Crystal	Case	Theory	Remark	Result
CHCOH(ads) on RuAl(110) with Al/Ru termination	-	r2SCAN+rVV10//rev-vdW-DF2	the same calculation in rev-vdW-DF2 missed its lab check; the slab's lower magnetic state isn't used	energy of adsorption (negative = exothermic) -3.74 eV; E_f [CH4(g)/H2O(g)/H2(g) reference] 2.25 eV
amorphous In-Ga-Zn oxide (In:Ga:Zn = 1:4:1)	Ga atom (bonded to 5 O; to 4 O without the defect; 2.54 Å from the defect) (the lower in coupling of 2 such) at interstitial H (charge -1; as a hydroxyl; nearest metals Ga at 2.4 Å, Zn at 2.4 Å, Ga at 2.5 Å, Ga at 2.5 Å and In at 2.8 Å)	LAK on r2SCAN geometries	such values missed their lab check; a learned potential made the glass; metals trap two of the electrons, and in HSE06 such forms are almost never as stable as charge +1	⁷¹Ga QCC (C_Q) -15.0 MHz
gas-phase reaction Ir(acac)(CO)2 + CH3SH → Ir(CH3S)(CO)2 + acacH	Hacac: acetylacetone (enol), acac: acetylacetonate	ωB97X-D3(BJ)	-	ΔS‡ (298 K, 1 bar, singlet path, vs. separated reactants) -159.9 J/(mol K); ZPE(TS) − ΣZPE(isolated reactants) for the singlet path -5.0 kJ mol⁻¹
layered hexagonal (held flat) Al0.67Sc0.33N with Mg on 2.08% of the cation sites and Si on 2.08% of the cation sites	stress-free, one quasi-random Al30Sc16SiMgN48 cell	DFT-PBEsol	not checked against measurements	energy relative to the wurtzite phase 40.5 meV per formula unit